Calculated properties

Task: estimate the r2SCAN meta-GGA result for NiTi3S6 [R-3].
Answer: Pugh ratio (K/G) 1.31, longitudinal elastic wave velocity (v$_{l}$) 5.97 km/s, transverse speed of sound 3.67 km/s, average speed of sound 4.05 km/s, T$_{D}$ 467 K and minimum lattice thermal conductivity κ$_{min}$ 1.1 W/m·K

Task: estimate the r2SCAN+rVV10 result for Sb$_{3}$Te$_{2}$Se$_{2}$ [C2/m, #12] (remark: metallic, and in good metals electrons carry most of the heat).
Answer: Pugh ratio (K/G) 3.13, longitudinal elastic wave velocity (v$_{l}$) 2.82 km/s, transverse speed of sound 1.33 km/s, average speed of sound 1.50 km/s, T$_{D}$ 143 K and minimum lattice thermal conductivity κ$_{min}$ 0.31 W/m·K

Q: What does r2SCAN meta-GGA give for VW8 [I4/mmm] (remark: metallic, and in good metals electrons carry most of the heat)?
A: The Pugh ratio (K/G) is 2.05, the longitudinal elastic wave velocity (v$_{l}$) is 5.31 km/s, the transverse speed of sound is 2.88 km/s, the average speed of sound is 3.22 km/s, the T$_{D}$ is 383 K and the minimum lattice thermal conductivity κ$_{min}$ is 0.99 W/m·K.

Task: estimate the r2SCAN+rVV10 result for HfSe3 [P21/m].
Answer: Pugh ratio (K/G) 1.61, longitudinal elastic wave velocity (v$_{l}$) 3.13 km/s, transverse speed of sound 1.83 km/s, average speed of sound 2.03 km/s, T$_{D}$ 210 K and minimum lattice thermal conductivity κ$_{min}$ 0.46 W/m·K

Q: What does r2SCAN meta-GGA give for Y5IrAg4 [P4/mmm] (remark: metallic, and in good metals electrons carry most of the heat)?
A: The Pugh ratio (K/G) is 2.69, the longitudinal elastic wave velocity (v$_{l}$) is 3.96 km/s, the transverse speed of sound is 1.98 km/s, the average speed of sound is 2.22 km/s, the T$_{D}$ is 232 K and the minimum lattice thermal conductivity κ$_{min}$ is 0.54 W/m·K.

Q: What does r2SCAN meta-GGA give for Mg2Ir3PtSn4 [P-4m2] (remark: metallic, and in good metals electrons carry most of the heat)?
A: The Pugh ratio (K/G) is 4.81, the longitudinal elastic wave velocity (v$_{l}$) is 3.83 km/s, the transverse speed of sound is 1.54 km/s, the average speed of sound is 1.75 km/s, the T$_{D}$ is 190 K and the minimum lattice thermal conductivity κ$_{min}$ is 0.52 W/m·K.

Task: estimate the r2SCAN+rVV10 result for Fe$_{4}$TeSe$_{3}$ [Amm2, #38].
Answer: Pugh ratio (K/G) 1.44, longitudinal elastic wave velocity (v$_{l}$) 3.04 km/s, transverse speed of sound 1.83 km/s, average speed of sound 2.02 km/s, T$_{D}$ 214 K and minimum lattice thermal conductivity κ$_{min}$ 0.47 W/m·K

Task: estimate the r2SCAN+rVV10 result for Ba2RuIrSi2 [P-4m2] (remark: metallic, and in good metals electrons carry most of the heat).
Answer: Pugh ratio (K/G) 1.52, longitudinal elastic wave velocity (v$_{l}$) 3.17 km/s, transverse speed of sound 1.87 km/s, average speed of sound 2.07 km/s, T$_{D}$ 204 K and minimum lattice thermal conductivity κ$_{min}$ 0.42 W/m·K

Task: estimate the r2SCAN+U result for Ba$_{3}$CrSb$_{2}$O$_{9}$ [P-3m1, #164] (remark: metallic, and in good metals electrons carry most of the heat).
Answer: Pugh ratio (K/G) 1.56, longitudinal elastic wave velocity (v$_{l}$) 6.39 km/s, transverse speed of sound 3.75 km/s, average speed of sound 4.16 km/s, T$_{D}$ 516 K and minimum lattice thermal conductivity κ$_{min}$ 1.3 W/m·K

Q: What does r2SCAN meta-GGA give for SrPdPt$_{2}$Ge$_{2}$ [P-3m1, #164] (remark: metallic, and in good metals electrons carry most of the heat)?
A: The Pugh ratio (K/G) is 2.74, the longitudinal elastic wave velocity (v$_{l}$) is 3.84 km/s, the transverse speed of sound is 1.90 km/s, the average speed of sound is 2.14 km/s, the T$_{D}$ is 237 K and the minimum lattice thermal conductivity κ$_{min}$ is 0.59 W/m·K.

Q: What does r2SCAN+rVV10 give for Ta$_{3}$Br$_{7}$ [Cmce, #64]?
A: The Pugh ratio (K/G) is 1.28, the longitudinal elastic wave velocity (v$_{l}$) is 2.54 km/s, the transverse speed of sound is 1.57 km/s, the average speed of sound is 1.73 km/s, the T$_{D}$ is 172 K and the minimum lattice thermal conductivity κ$_{min}$ is 0.35 W/m·K.

Task: estimate the r2SCAN meta-GGA result for AgCu$_{2}$MnS$_{4}$ [I-42m, #121] (remark: metallic, and in good metals electrons carry most of the heat).
Answer: Pugh ratio (K/G) 4.88, longitudinal elastic wave velocity (v$_{l}$) 4.47 km/s, transverse speed of sound 1.79 km/s, average speed of sound 2.03 km/s, T$_{D}$ 227 K and minimum lattice thermal conductivity κ$_{min}$ 0.63 W/m·K